1. Sc2YAlO6 (R3): PBE0 theoretical Eg (direct) 7.025 eV
2. CdSn2ZnO4 (I4mm): PBE+D3(BJ) formation energy from the elements -1.10 eV per atom
3. MgGeO3 (C2/m): DFT (PBEsol) electron effective mass m* 0.34 mₑ
4. TaW (Cmmm), +2% axial strain in the [010] direction: EAM (force field) mean atomic volume 16.9 Å^3/atom